| Compound | Symmetry | System | Theory | Remark | Result | experimental value |
|---|---|---|---|---|---|---|
| ZnZrMg | P4/nmm | - | N12 | - | volume per atom 19.1 Å3/atom | - |
| TaHfTiGe6 | P2 | at 4.5 GPa | r2SCAN+rVV10 | - | DOS near EF (about ±0.2 eV) 0.274 states/eV per atom | - |
| RbLiCd3O4 | Cm | +0.5% uniaxial strain along [010] | HSE06 | - | maximum distance from Li to its first-shell neighbors 2.113 Å; avg. transverse strain εT -0.169 % | - |
| ZnCdMgTe2Se | C2 | - | HSE06 | - | volume per atom 30.3 Å3/atom | - |
| Zr4CuGa | I422 | - | r²SCAN | - | formation energy from the elements -0.32 eV per atom | - |
| chlorine monofluoride | P2_1/c | at 6 GPa | DD-r2SCANH | - | calculated E_gap 5.12 eV | - |
| V2WS2Se4 | Cm | lattice parameters set to WMo2S2Se4 values | PBEsol+DMFT | - | calculated E_gap 0.00 eV | - |
| AcCsS2 | R-3m | - | PBEsol | - | mean high-frequency relative permittivity 4.639; n_avg (long-wavelength limit, mean over directions) 2.154; birefringence Δn (ne − no) -0.168 | - |
| iridium | - | biaxially strained by +1.6% in the (111) plane | r²SCAN | - | electrical resistivity at 300 K 5.5 μΩ-cm | unstrained Ir (fcc, Fm-3m): resistivity 5.3 μΩ cm (273 K) |
| As3BN4 | P-43m | lattice parameters set to In3BN4 values | SevenNet-0 (machine-learned potential) | without LO-TO splitting | ω_max(Γ) 761 cm-1 | - |
| Ag2BeI3Br | Cm | - | PBEsol | - | electron effective mass 0.24 mₑ | - |
| MgHg2Zn2Se5 | Imm2 | - | PET-OMAD-S (machine-learned potential) | - | shear modulus (VRH average) 17.75 GPa; aggregate Young's modulus Y (VRH) 47.96 GPa; νH 0.351; longitudinal sound speed in the polycrystalline material 3.539 km/s; polycrystalline shear wave velocity 1.695 km/s; Debye temperature from elastic constants 192.6 K | - |
| ordered ZnSe0.5Te0.5 | I-42d | - | vdW-DF-cx | - | calculated minimum direct band gap 1.094 eV | ZnSe0.5Te0.5 (alloy, F-43m): band gap 2.12 eV |
| ordered In0.8Al0.2As | R3m | - | BEEF-vdW | - | formation energy from the elements -0.25 eV per atom | - |
| YInS3 | Pnma | - | LDA | - | formation energy from the elements -1.47 eV per atom | - |
| AgPtY2 | P4/mmm | - | PBEsol | - | electrical resistivity at 300 K 22.7 μΩ-cm | - |
| Cd2CuTi2Zr | I4/mmm | - | PBEsol+DMFT | - | maximum long-time d-shell magnetic moment in the paramagnetic phase 0.802 Bohr magnetons; maximum equal-time d-shell moment 1.867 Bohr magnetons; quasiparticle mass renormalisation 1.525 | - |
| layered perovskite strontium pyroniobate | Cmc2_1 | - | PBEsol | - | frequency of the lowest Γ-point optical mode (negative values denote imaginary frequencies) 51.30 cm-1 | - |
| CaCu4P2 | R-3m | - | optB88-vdW | - | DOS near EF (about ±0.2 eV) 0.180 states/eV per atom | - |
| BiTaK2O6 | Fm-3m | - | LDA | - | bulk modulus 160 GPa | - |
| rock-salt tantalum carbide | Fm-3m | uniaxial strain ε = +3% along [111] | N12 | doubtful | strain-induced change in total energy 13.11 meV/atom | - |
| Cd6Te5Se | Cm | - | HSE06 | - | calculated minimum direct band gap 1.355 eV | - |
| AlZnPd2 | P4/mmm | - | PBEsol | without LO-TO splitting | ω_max(Γ) 298 cm-1 | - |
| InGeGaTe3 | I4mm | biaxially strained by -1% in the (100) plane | HSE06 | doubtful: the average over energy may be far from the value at the Fermi level itself, and can even change the other way | DOS near EF (about ±0.2 eV) 0.324 states/eV per atom | - |
| ScTlGeBr6 | P312 | on the lattice of ScTlGeCl6 | PBEsol | - | mean high-frequency relative permittivity 5.535; n_avg (long-wavelength limit, mean over directions) 2.353 | - |
| Sn2Ag2CaBa | Imm2 | biaxially strained by -2.25% in the (100) plane | MACE-MPA-0 (machine-learned potential) | without LO-TO splitting | ω_max(Γ) 136 cm-1 | - |
| AlAuTi | F-43m | - | LAK | - | calculated minimum direct band gap 1.143 eV | - |
| ordered GaP0.5As0.5 | C2/m | - | GFN1-xTB (tight binding) | - | volume per atom 24.4 Å3/atom | - |
| CdHg6Se5Te2 | R3m | - | r²SCAN | without LO-TO splitting | ω_max(Γ) 186 cm-1 | - |
| CuAgZr2 | P4/mmm | - | PBEsol | - | DOS near EF (about ±0.2 eV) 0.936 states/eV per atom; ⟨vF⟩ 4.408 10⁵ m/s; shear modulus (VRH average) 43.24 GPa; aggregate Young's modulus Y (VRH) 115.7 GPa; elastic tensor component C11 156.6 GPa; elastic tensor component C12 86.81 GPa | - |
| RuTa2 | I4/mmm | - | r²SCAN | - | DOS near EF (about ±0.2 eV) 0.874 states/eV per atom; ⟨vF⟩ 3.861 10⁵ m/s; shear modulus (VRH average) 83.42 GPa; aggregate Young's modulus Y (VRH) 225.3 GPa; elastic tensor component C11 333.1 GPa; elastic tensor component C12 255.4 GPa | - |
| Zn4SSe3 | Pmmm | - | PET-MAD-S 1.6 (machine-learned potential) | - | formation energy from the elements -0.58 eV per atom | - |